Simulation summary

With PBE, we obtain for ordered AlP0.75As0.25 (Amm2, No. 38) (on the lattice of Al4P3Sb) a mean NN distance of 2.448 Å and an average As-site bond length (4 nearest neighbors) of 2.502 Å.
Calculations on matlockite (PbFCl) (P4/nmm) (at 2 GPa) with PBEsol (remark: doubtful) yield a directionally averaged hole effective mass (harmonic mean) of 0.862 m₀.
With r²SCAN, we obtain for AlFeO6Sb2 (C2/m, No. 12) a density of electronic states g(E) within roughly 0.2 eV on either side of the Fermi level of 0.269 states/eV per atom and a spin polarisation in the vicinity of the Fermi level of -59.21 %.
With HSE06@PBE, we obtain for Ge2I3S2Sb (Cmcm, No. 63) (at 2 GPa) a calculated direct gap E_g,dir of 1.359 eV.